DFT results

We ran r2SCAN on HgBa2CuO4 (No. 123) (+3% biaxial strain parallel to (001)) and found that its lowest optical phonon at the zone centre (negative if imaginary) is 52.55 cm⁻¹.
When TaPdGe (No. 129) is calculated with PET-MAD-S 1.6 (machine-learned potential), the lowest optical phonon at the zone centre (negative if imaginary) is 87.77 cm⁻¹.
When TbIrSi2 (No. 71) is calculated with PET-OMat-S (machine-learned potential), the lowest optical phonon at the zone centre (negative if imaginary) is 84.94 cm⁻¹.
When In2SeS (R3m) is calculated with SevenNet-l3i5+D3(BJ) (machine-learned potential), the lowest optical phonon at the zone centre (negative if imaginary) is 34.36 cm⁻¹.